Computed values

Compound; Space group; System; Method; Remark; Binding energy of interstitial I to the vacancy (positive if they attract, without zero-point energy) [eV]; Binding energy of interstitial I to the vacancy (positive if they attract, with zero-point energy) [eV]
orthorhombic titanium silicide (TiSi); Pnma, #62; I bound to the Si vacancy, I coordination: 7 Ti + 3 Si; DFT (r2SCAN); "not checked against measurements; the lowest interstitial has a host atom off its site, which may take a high barrier to reach; in the undisturbed crystal it would dissolve less, bind to vacancies much more strongly and perhaps move faster; the small cell strains the interstitial, raising its energy"; 6.68; 6.68